DFT results

Crystal  Space group  Functional  Mean density of states in a window of roughly ±0.4 eV centred on E_F [states/eV per atom]
orthorhombic WNbTe₄  Amm2, #38  r2SCAN+rVV10  0.463